Calculated properties

## YCdNS (R-3m)
r2SCAN+D3(BJ) results
electron effective mass m*: 0.24 m0

## CdZn2SSe2 (Cm)
Stillinger-Weber (force field) results
atomic volume: 23.4 Å³/atom

## Bi1 La1 O6 Ti1 (P312, #149)
MACE-MPA-0 (machine-learned potential) results
K0: 123 GPa

## GaCl2I (C2/m), at 1.5 GPa
r2SCAN+rVV10 results
theoretical electronic band gap: 3.31 eV